Simulation summary

Zn2CdHgSe4 in I-42m, tetragonal / PBEsol / bulk modulus B0 58 GPa